Calculated properties

wolframite-type gallium tantalate | HSE06 hybrid DFT | shortest distance from Ta to its first shell of neighbours: 1.897 Å | longest distance from Ta to its first shell of neighbours: 2.117 Å